Formula & Functional & RPA contraction [%] \\
\hline
hexagonal potassium antimonide & derived from r2SCAN and from the RPA on the volume (on r2SCAN's orbitals) & 2.2 \\